At the DFT-PBEsol level, the band of the torsion of CH3 bonded to C (mixed with the Hf-N stretch of N bonded to two C and Hf; torsion of CH3 bonded to N; one mode per cell) at the reacting site after the step Si-H* + Hf(NEtMe)4 → Si-Hf(NEtMe)3* + HNEtMe on Si(111) with a full monolayer of H in on-top sites (1.2 nm² supercell) (remark: the product may have lower forms) shows a harmonic frequency of 287 cm-1.
At the rev-vdW-DF2 level, the band of the Si-O stretch of O bonded to Hf and Si (mixed with the symmetric Hf-O stretch of O bonded to Hf and Si; motion of the slab's own bonds; the higher in wavenumber of 2 such; one mode per cell) at the reacting site before the step O-H* + (O)2HfCl2* → (O)3HfCl* + HCl (earlier: HfCl4 binds at O-H and loses Cl as HCl, then the grafted group loses Cl as HCl to another O-H) on amorphous SiO2 surface with 4.1 OH groups per nm² (1.5 nm² supercell) (remark: such values missed their lab check in r2SCAN+rVV10; one small patch, and a learned potential made the glass) shows a harmonic frequency of 1087 cm-1.